* amorphous multicomponent oxide with In, Ga and Zn cations in a mole ratio of 3:1:1, O atom (bonded to 2 In and 2 Zn; 3.10 Å from the defect) at an O vacancy (charge 0; the missing O was bonded to 3 In; nearest metals In at 1.7 Å, In at 1.8 Å, In at 2.2 Å, In at 3.2 Å and Ga at 3.6 Å): r²SCAN (remark: such values missed their lab check; a learned potential made the glass; the sign means little, as η is near 1) nuclear quadrupole coupling constant C_Q of ¹⁷O -3.09 MHz, EFG asymmetry parameter η 0.96
* InGaZnO₄ (amorphous), O atom (of a hydroxyl; neighbours Ga at 1.86 Å (which has 4 O), Zn at 2.04 Å (4 O), Zn at 2.48 Å (5 O); H at 0.985 Å; 0.99 Å from the defect) at interstitial H (charge +1; as a hydroxyl; nearest metals Zn at 2.3 Å, Ga at 2.5 Å, Zn at 2.6 Å, Ga at 2.7 Å and Zn at 3.4 Å): LAK on r2SCAN geometries (remark: such values missed their lab check; a learned potential made the glass; the sign means little, as η is near 1) nuclear quadrupole coupling constant C_Q of ¹⁷O -5.64 MHz, EFG asymmetry parameter η 0.90
* amorphous multicomponent oxide with In, Ga and Zn cations in a mole ratio of 1:3:2, O atom (bonded to 1 In and 2 Ga; 3.84 Å from the defect) at an O vacancy (charge 0; the missing O was bonded to 1 In, 1 Ga and 1 Zn; nearest metals Zn at 1.7 Å, In at 2.0 Å, Ga at 2.6 Å, Zn at 3.2 Å and Ga at 3.6 Å): HSE06 on r2SCAN geometries (remark: such values missed their lab check; a learned potential made the glass) nuclear quadrupole coupling constant C_Q of ¹⁷O 2.21 MHz
* amorphous multicomponent oxide with In, Ga and Zn cations in a mole ratio of 5:1:6, O atom (bonded to 2 In and 1 Ga; 3.64 Å from the defect) at interstitial H (charge -1; as a hydroxyl; nearest metals Zn at 2.5 Å, In at 2.6 Å, In at 2.6 Å, Ga at 2.7 Å and Zn at 2.9 Å): r²SCAN (remark: such values missed their lab check; a learned potential made the glass; it may ionize in a larger cell; metals trap two of the electrons, and in HSE06 such forms are almost never as stable as charge +1) nuclear quadrupole coupling constant C_Q of ¹⁷O 4.67 MHz, EFG asymmetry parameter η 0.32
* amorphous In-Ga oxide (In:Ga = 3:1), O atom (bonded to 3 In; to 3 In and 1 Ga without the defect; 3.00 Å from the defect) at interstitial H (charge -1; as a hydroxyl; nearest metals In at 2.6 Å, In at 2.6 Å, In at 2.6 Å, In at 2.8 Å and In at 3.1 Å): LAK on r2SCAN geometries (remark: such values missed their lab check; a learned potential made the glass; it may ionize in a larger cell; metals trap two of the electrons, and in HSE06 such forms are almost never as stable as charge +1; includes a lasting rearrangement of the glass) nuclear quadrupole coupling constant C_Q of ¹⁷O 2.92 MHz
* amorphous multicomponent oxide with In, Ga and Zn cations in a mole ratio of 3:1:2, O atom (bonded to 2 In and 1 Ga; 2.81 Å from the defect) at an O vacancy holding two H (charge 0; as two H on metals; the missing O was bonded to 4 In; nearest metals In at 1.9 Å, In at 2.2 Å, In at 2.4 Å, In at 2.4 Å and Ga at 3.4 Å): HSE06 on r2SCAN geometries (remark: such values missed their lab check; a learned potential made the glass) nuclear quadrupole coupling constant C_Q of ¹⁷O 5.24 MHz
* amorphous In-Ga-Zn oxide (In:Ga:Zn = 2:1:1), O atom (bonded to 3 In and 1 Zn at 1.92 to 2.56 Å), defect-free, quenched sample 2: r²SCAN (remark: such values missed their lab check; a learned potential made the glass) nuclear quadrupole coupling constant C_Q of ¹⁷O 3.77 MHz, EFG asymmetry parameter η 0.20
* amorphous In-Ga oxide (In:Ga = 2:1), O atom (bonded to 3 In at 2.06 to 2.23 Å), defect-free, quenched sample 1: r²SCAN (remark: such values missed their lab check; a learned potential made the glass) nuclear quadrupole coupling constant C_Q of ¹⁷O -2.99 MHz, EFG asymmetry parameter η 0.69
* amorphous In-Ga-Zn oxide (In:Ga:Zn = 2:3:1), O atom (neighbours Ga at 1.90 Å (which has 5 O), In at 2.16 Å (5 O), In at 2.17 Å (6 O); 3.92 Å from the defect) at an O vacancy (charge 0; the missing O was bonded to 1 In and 2 Ga; nearest metals Ga at 1.4 Å, Ga at 1.7 Å, In at 2.3 Å, Ga at 3.5 Å and Zn at 3.6 Å): LAK on r2SCAN geometries (remark: such values missed their lab check; a learned potential made the glass; the sign means little, as η is near 1) nuclear quadrupole coupling constant C_Q of ¹⁷O -2.84 MHz, EFG asymmetry parameter η 0.94
* amorphous In-Ga-Zn oxide (In:Ga:Zn = 1:3:6), O atom (bonded to 1 In, 1 Ga and 1 Zn; to 1 In, 1 Ga and 2 Zn without the defect; 3.86 Å from the defect) at interstitial H (charge +1; as a hydroxyl; nearest metals Zn at 2.4 Å, Zn at 2.5 Å, Zn at 2.6 Å, Zn at 2.8 Å and Zn at 2.9 Å): LAK on r2SCAN geometries (remark: such values missed their lab check; a learned potential made the glass; includes a lasting rearrangement of the glass) nuclear quadrupole coupling constant C_Q of ¹⁷O 2.82 MHz